We ran a search for surface states (r2SCAN) on ordered Mg0.5Cd0.5SiAs2 in Pc and found that its calculated total extent of surface states into the band gap is 0.32 eV, its calculated band gap narrowing due to occupied surface states is 0.00 eV and its calculated extent of unoccupied surface states into the band gap is 0.32 eV.
When SiTe3O8 in Ia-3 (face: (1 0 0)) is calculated with a search for surface states (r2SCAN) (remark: a learned potential puts a cut that couldn't be used 0.64 J/m² lower), the calculated total extent of surface states into the band gap is 1.75 eV, the calculated band gap narrowing due to occupied surface states is 0.55 eV and the calculated extent of unoccupied surface states into the band gap is 1.20 eV.
We ran a search for surface states (r2SCAN) on BeSi4O9 in C2 (remark: may differ on a face or cut of like energy) and found that its calculated total extent of surface states into the band gap is 0.73 eV, its calculated band gap narrowing due to occupied surface states is 0.33 eV and its calculated extent of unoccupied surface states into the band gap is 0.40 eV.
We ran a search for surface states (r2SCAN) on ordered Mg0.25Cd0.25Zn0.5S in Pmm2 (remark: may differ on a face or cut of like energy) and found that its calculated total extent of surface states into the band gap is 0.25 eV, its calculated band gap narrowing due to occupied surface states is 0.25 eV and its calculated extent of unoccupied surface states into the band gap is 0.00 eV.
When AgGaSi3H2Br3 in P-1 is calculated with a search for surface states (r2SCAN), the calculated total extent of surface states into the band gap is 0.00 eV, the calculated band gap narrowing due to occupied surface states is 0.00 eV and the calculated extent of unoccupied surface states into the band gap is 0.00 eV.
When Al4Ge3O12 in I222 is calculated with a search for surface states (r2SCAN) (remark: may differ on a face or cut of like energy), the calculated total extent of surface states into the band gap is 0.56 eV, the calculated band gap narrowing due to occupied surface states is 0.46 eV and the calculated extent of unoccupied surface states into the band gap is 0.10 eV.
We ran a search for surface states (r2SCAN+rVV10) on cadmium beryllium telluride (CdBeTe2) in I-42d (remark: may differ on a face or cut of like energy) and found that its calculated total extent of surface states into the band gap is 0.00 eV, its calculated band gap narrowing due to occupied surface states is 0.00 eV and its calculated extent of unoccupied surface states into the band gap is 0.00 eV.
We ran a search for surface states (r2SCAN+rVV10) on ordered In0.5Al0.5Se in C2/c and found that its calculated total extent of surface states into the band gap is 0.00 eV, its calculated band gap narrowing due to occupied surface states is 0.00 eV and its calculated extent of unoccupied surface states into the band gap is 0.00 eV.
We ran a search for surface states (r2SCAN) on cubic AlP and found that its calculated total extent of surface states into the band gap is 0.41 eV, its calculated band gap narrowing due to occupied surface states is 0.00 eV and its calculated extent of unoccupied surface states into the band gap is 0.41 eV.
When ZnGa2P2S in Pmn21 is calculated with a search for surface states (r2SCAN), the calculated total extent of surface states into the band gap is 0.07 eV, the calculated band gap narrowing due to occupied surface states is 0.00 eV and the calculated extent of unoccupied surface states into the band gap is 0.07 eV.
We ran a search for surface states (r2SCAN) on BaHfN2 in P4/nmm and found that its calculated total extent of surface states into the band gap is 0.37 eV, its calculated band gap narrowing due to occupied surface states is 0.00 eV and its calculated extent of unoccupied surface states into the band gap is 0.37 eV.
When MgAl3GeAsTe2 in P21 is calculated with a search for surface states (r2SCAN), the calculated total extent of surface states into the band gap is 0.17 eV, the calculated band gap narrowing due to occupied surface states is 0.04 eV and the calculated extent of unoccupied surface states into the band gap is 0.13 eV.
When Be3TeSe2 in Cmc21 (face: (0 1 0)) is calculated with a search for surface states (r2SCAN+rVV10), the calculated total extent of surface states into the band gap is 0.27 eV, the calculated band gap narrowing due to occupied surface states is 0.00 eV and the calculated extent of unoccupied surface states into the band gap is 0.27 eV.
We ran a search for surface states (r2SCAN) on calcium cadmium oxide (Ca3CdO4) in Cmmm (face: (0 2 1)) and found that its calculated total extent of surface states into the band gap is 0.42 eV, its calculated band gap narrowing due to occupied surface states is 0.17 eV and its calculated extent of unoccupied surface states into the band gap is 0.24 eV.
When GaPO4 in P21/c is calculated with a search for surface states (r2SCAN), the calculated total extent of surface states into the band gap is 0.24 eV, the calculated band gap narrowing due to occupied surface states is 0.12 eV and the calculated extent of unoccupied surface states into the band gap is 0.12 eV.
We ran a search for surface states (r2SCAN) on AlSiCN in Pmn21 (remark: may differ on a face or cut of like energy) and found that its calculated total extent of surface states into the band gap is 0.00 eV, its calculated band gap narrowing due to occupied surface states is 0.00 eV and its calculated extent of unoccupied surface states into the band gap is 0.00 eV.
We ran a search for surface states (r2SCAN) on ZnBeGeSiN4 in Pmc21 and found that its calculated total extent of surface states into the band gap is 0.17 eV, its calculated band gap narrowing due to occupied surface states is 0.16 eV and its calculated extent of unoccupied surface states into the band gap is 0.01 eV.
When BaIn2Te4 in Cccm is calculated with a search for surface states (r2SCAN+rVV10) (remark: may differ on a face or cut of like energy), the calculated total extent of surface states into the band gap is 0.00 eV, the calculated band gap narrowing due to occupied surface states is 0.00 eV and the calculated extent of unoccupied surface states into the band gap is 0.00 eV.
When Mg7AlSbTe7 in Pmm2 is calculated with a search for surface states (r2SCAN+rVV10) (remark: may differ on a face or cut of like energy), the calculated total extent of surface states into the band gap is 0.15 eV, the calculated band gap narrowing due to occupied surface states is 0.15 eV and the calculated extent of unoccupied surface states into the band gap is 0.00 eV.
When ordered BeTe0.25S0.75 in Pmc21 is calculated with a search for surface states (r2SCAN) (remark: may differ on a face or cut of like energy), the calculated total extent of surface states into the band gap is 0.23 eV, the calculated band gap narrowing due to occupied surface states is 0.00 eV and the calculated extent of unoccupied surface states into the band gap is 0.23 eV.
When ordered BaGe1.25Si0.75O5 in P1 is calculated with a search for surface states (r2SCAN) (remark: may differ on a face or cut of like energy), the calculated total extent of surface states into the band gap is 0.37 eV, the calculated band gap narrowing due to occupied surface states is 0.21 eV and the calculated extent of unoccupied surface states into the band gap is 0.16 eV.
When Mg3AsP in P3m1 is calculated with a search for surface states (r2SCAN) (remark: a learned potential puts a cut that couldn't be used 0.26 J/m² lower), the calculated total extent of surface states into the band gap is 0.31 eV, the calculated band gap narrowing due to occupied surface states is 0.00 eV and the calculated extent of unoccupied surface states into the band gap is 0.31 eV.
We ran a search for surface states (r2SCAN) on Mg4B6O13 in I-43m and found that its calculated total extent of surface states into the band gap is 0.33 eV, its calculated band gap narrowing due to occupied surface states is 0.30 eV and its calculated extent of unoccupied surface states into the band gap is 0.03 eV.
When GaAlN2 in I-42d is calculated with a search for surface states (r2SCAN) (remark: may differ on a face or cut of like energy), the calculated total extent of surface states into the band gap is 0.68 eV, the calculated band gap narrowing due to occupied surface states is 0.32 eV and the calculated extent of unoccupied surface states into the band gap is 0.36 eV.
We ran a search for surface states (r2SCAN) on palladium phosphide (PdP2) in C2/c and found that its calculated total extent of surface states into the band gap is 0.57 eV.
When chalcopyrite BeGeN2 is calculated with a search for surface states (r2SCAN) (remark: may differ on a face or cut of like energy), the calculated total extent of surface states into the band gap is 1.31 eV, the calculated band gap narrowing due to occupied surface states is 0.37 eV and the calculated extent of unoccupied surface states into the band gap is 0.94 eV.
We ran a search for surface states (r2SCAN+rVV10) on Mg6SbAsN2 in P4/mmm (remark: may differ on a face or cut of like energy) and found that its calculated total extent of surface states into the band gap is 0.37 eV, its calculated band gap narrowing due to occupied surface states is 0.00 eV and its calculated extent of unoccupied surface states into the band gap is 0.37 eV.
We ran a search for surface states (r2SCAN) on ordered Ga0.75Al0.25N in Cmcm and found that its calculated total extent of surface states into the band gap is 0.21 eV, its calculated band gap narrowing due to occupied surface states is 0.19 eV and its calculated extent of unoccupied surface states into the band gap is 0.02 eV.
We ran a search for surface states (r2SCAN) on AgGaSi3H2Br2Cl in P-1 and found that its calculated total extent of surface states into the band gap is 0.00 eV, its calculated band gap narrowing due to occupied surface states is 0.00 eV and its calculated extent of unoccupied surface states into the band gap is 0.00 eV.
When CrVO4-type InPO4 is calculated with a search for surface states (r2SCAN), the calculated total extent of surface states into the band gap is 0.18 eV, the calculated band gap narrowing due to occupied surface states is 0.17 eV and the calculated extent of unoccupied surface states into the band gap is 0.02 eV.
We ran a search for surface states (r2SCAN) on InAlP2 in Pmn21 (remark: may differ on a face or cut of like energy) and found that its calculated total extent of surface states into the band gap is 0.30 eV, its calculated band gap narrowing due to occupied surface states is 0.00 eV and its calculated extent of unoccupied surface states into the band gap is 0.30 eV.
When Cu3Ga3Si5P8S4 in I-4 is calculated with a search for surface states (r2SCAN) (remark: may differ on a face or cut of like energy; a learned potential puts a cut that couldn't be used 0.13 J/m² lower), the calculated total extent of surface states into the band gap is 1.42 eV.